Simulation summary

Formula	Symmetry	System	Theory	Remark	Result
amorphous SiO2 on amorphous InGaZnO4	-	mean line of the regular O atoms inside the amorphous SiO2 in a stack	HSE06 ΔSCF	one small model of the interface; includes this model's interface dipole	core-level O 1s binding energy (from the valence band maximum of amorphous InGaZnO4, calibrated to one measured line) 529.41 eV
aqueous equilibrium [Ce(SO4)(H2O)7]⁺ + SO4²⁻ ⇌ [Ce(SO4)2(H2O)6]⁻ + H2O	-	ligand, in any protonation state: sulfate	PBE0-D3(BJ)/SMD//B3LYP-D4 with no outer waters	the same calculation in ωB97M-V/SMD missed its lab check; the method's mean absolute error on like measurements is 8.8 log units	log10 of the binding constant at 25 °C 8.3
RuAl (ruthenium aluminide)	Pm-3m	relaxed (110)[001] shear, constant hydrostatic P = 4 GPa, stress and strain measured from the pressurized state	PBEsol	-	true shear stress (at 1.4% shear strain) 1.99 GPa; true shear stress (at 3.5% shear strain) 4.94 GPa; true shear stress (at 7% shear strain) 9.56 GPa; true shear stress (at 10.5% shear strain) 13.5 GPa; true shear stress (at 14% shear strain) 16.6 GPa; true shear stress (at 17.5% shear strain) 18.8 GPa
electron-attachment-induced OH loss from gas-phase GaH2(OH) giving GaH2⁻	-	-	r²SCAN-D4//ωB97X-D3(BJ)	not checked against measurements	thermochemical threshold energy at 0 K 3.37 eV